Simulation summary

* anti-CdI2-type Ta₂C, Cl at the C position (Cl_C), Cl doping level: 16.7%: DFT (LDA) density of states within about 0.4 eV of the Fermi level 0.399 states/eV per atom
* TiSiSb(100) (P4/nmm), 10.8 Å thick layer: SOGGA density of states within about 0.2 eV of the Fermi level 0.646 states/eV per atom
* Ni3Fe (P63/mmc): DFT (r2SCAN) energy of formation -0.1 eV/atom
* Pt₂Se₃S (P3̄m1): HSE06+D3(BJ) (remark: doubtful: it includes the strain energy of another functional's geometry) energy of mixing from PtSe2 and PtS2 in the P-3m1 structure 7.513 meV/atom
* AuY₅Se₄ (I4/m), La at the Y position (La_Y) (next to 2 Au and 4 Se), 1 of 20 replaced: vdW-DF2 density of states within about 0.4 eV of the Fermi level 0.565 states/eV per atom
* AlIn₂As₃ (C222₁): hybrid DFT (HSE06) theoretical band gap 1.2 eV
* Cd2HgSSe2 (P3m1), (11-20) surface, 4.3 Å film: vdW-DF-cx ionization energy 5.7 eV
* Cd₆SSe₅ (P31m), neutral O interstitial (Oᵢ), 36-site supercell, all Δμ = 0 relative to the elemental phases: hybrid DFT (HSE06) defect formation energy 0.3 eV
* UNa₂O₃ (C2/m): DFT (PBEsol) largest spin moment on one atom 1.561 μB
* Al3N2P (Cm), neutral P vacancy (site 1 of 2), 36-atom cell: evGW0@r2SCAN theoretical widest gap near the Fermi level 1.025 eV, theoretical gap between filled and empty levels 1.025 eV
* Al₃ZnY₄(110) (P4/mmm), 10.0 Å thick layer: HSEsol work function 3.5 eV
* KGeTe₃ (P1̄): PET-OMat-S (machine-learned potential) shear modulus (Hill average) 5.40 GPa, Young's modulus (Hill average) 13.91 GPa, Poisson's ratio (Hill average) 0.289, longitudinal speed of sound in a polycrystal 2.048 km/s, transverse speed of sound in a polycrystal 1.116 km/s, elastic Debye temperature 110.3 K
* AlFe₂(101) (I4/mmm), 13.6 Å thick layer: hybrid DFT (HSE06) work function 3.7 eV
* Ni₂Co₂Fe₃(112̄0) (R3m), 3.7 Å thick layer: DFT (r2SCAN) density of states within about 0.2 eV of the Fermi level 0.734 states/eV per atom, spin polarisation near the Fermi level -54.69 %, largest spin moment on one atom 3.191 μB
* SrS₂O₆, Cl at the S position (Cl_S) in a sheet, Cl doping level: 12.5%: HISS (remark: doubtful) electron affinity 4.2 eV
* MgHfPd2 (Fm-3m): DFT (r2SCAN) density of states within about 0.4 eV of the Fermi level 0.562 states/eV per atom